crystal  space group  theory  ΔH_mix relative to Ca₃ScNSb₂ (Immm) and Ca₃ScNBi₂ (Immm) [meV per atom]
Ca6Sc2N2BiSb3  C2  r²SCAN  0.711